Simulation summary

Q: What does r2SCAN+rVV10 give for the ligand transfer F* + GeCl4 → Cl* + GeFCl3, which hands Cl to a top Al atom (originally bonded to 5 F) on α-AlF3(01-12) at its fivefold site (1.92 nm² cell)?
A: The Cl-Al distance at the transition state (a bond that the reaction forms) is 2.31 Å, the Ge-F distance at the transition state (a bond that the reaction forms) is 1.94 Å, the Ge-Cl distance at the transition state (a bond that the reaction breaks) is 2.52 Å, the F-Al distance at the transition state (a bond that the reaction breaks) is 1.77 Å and the lower bound on the transition state's imaginary frequency is 32 cm-1.

Task: estimate the r2SCAN+rVV10 result for the ligand transfer O* + COCl2 → O-COCl* + Cl*, which hands Cl to a top Al atom (originally bonded to 3 O) on clean α-Al2O3(0001) surface (1.37 nm² cell).
Answer: Cl-Al distance at the transition state (a bond that the reaction forms) 2.21 Å, C-O distance at the transition state (a bond that the reaction forms) 2.15 Å, C-Cl distance at the transition state (a bond that the reaction breaks) 2.30 Å and lower bound on the transition state's imaginary frequency 243 cm-1